DFT results

formula  symmetry  functional  DOS at the Fermi level [per eV per atom]
CoCu₁₄Ga  Amm2, no. 38  r2SCAN meta-GGA  0.32
NiPd12In3  P4/mmm  r2SCAN meta-GGA  0.77
SrGa₃Al₄  P4/mmm, no. 123  r2SCAN meta-GGA  0.19
Pb₂As₂Po₅  P-3m1, no. 164  r2SCAN+rVV10  0.005
Ba₂Ir₂Sn  C2/c, no. 15  r2SCAN meta-GGA  0.21
Ti₂NbFe  P4/mmm, no. 123  r2SCAN meta-GGA  0.71
HfPtGa₅  P4/mmm, no. 123  r2SCAN meta-GGA  0.36
La2MgPd3Sb4  P-4m2  r2SCAN meta-GGA  0.28
LuAgSn  P-62m, no. 189  r2SCAN meta-GGA  0.13
Nb₂MoSe₂S₄  Cm, no. 8  r2SCAN+rVV10  0.21
YPdSb  P6₃mc, no. 186  r2SCAN meta-GGA  0.074
ScCu₈Au₃  P3m1, no. 156  r2SCAN meta-GGA  0.34
V₅GaB₂  I4/mcm, no. 140  r2SCAN meta-GGA  0.48
Mg₆ZrSn  Amm2, no. 38  r2SCAN meta-GGA  0.42
Ca₄CrCo₂C₅  C2/m, no. 12  r2SCAN meta-GGA  0.34
Ag₂CuSbSe₄  I-42m, no. 121  r2SCAN+rVV10  0.12